DFT results

Q: What does LDA give for a neutral Li interstitial in HC2N3 [Cmc21] (72-atom cell, from the pure elements) (remark: doubtful: it includes the strain energy of another functional's geometry)?
A: The formation energy E_f is 2.7 eV.

Task: estimate the LDA result for a (110)-oriented NiZnAl4 surface [I41/amd, No. 141] (6.1 Å thick film).
Answer: electronic DOS in a window of about ±0.2 eV centered on the Fermi energy 0.461 states/eV per atom

Q: What does LDA give for Hf substituting for Lu in LuCuO2 [P63/mmc] (1 in 8) (remark: doubtful: it includes the strain energy of another functional's geometry)?
A: The energy of substitution is 1.5 eV.

Task: estimate the r²SCAN result for a (100)-oriented Mg2AgGaSe4 surface [I-42m, No. 121] (14.9 Å thick film).
Answer: E_vac − E_CBM 4.7 eV

Q: What does HSE06 give for a (101)-oriented KTlSe2 surface [I4/mcm, No. 140] (13.2 Å thick film)?
A: The valence band maximum below the vacuum level is 5.5 eV.

Q: What does r²SCAN give for V(Al)^0 in YTaAl [P4/nmm, No. 129] (calculated in a cell of 24 atoms)?
A: The electronic DOS in a window of about ±0.4 eV centered on the Fermi energy is 0.866 states/eV per atom.

Task: estimate the LDA (VWN) result for VIr3 [Pm-3m].
Answer: electronic DOS in a window of about ±0.4 eV centered on the Fermi energy 0.671 states/eV per atom

Q: What does r2SCAN+D3(BJ) give for a freestanding sheet of InSiS3 [P-31m, No. 162] (N = 2 layers)?
A: The E_vac − E_CBM is 4.4 eV.